First-principles data

SrLaAuS3 (P2_1/m, no. 11) by r²SCAN+rVV10 → electron effective mass along b 0.27 m_0, effective electron mass at 20° to the a direction 0.37 m_0, electron mass 9° off the [101] direction 1.0 m_0
Ni5GeTe2 (I4/mmm) by r²SCAN+rVV10 → Te 5s PDOS per atom integrated over occupied states 1.9, occupied Te 5s band center relative to the Fermi level -12.06 eV, Te 5p PDOS per atom integrated over occupied states 4.3, occupied Te 5p band center relative to the Fermi level -3.91 eV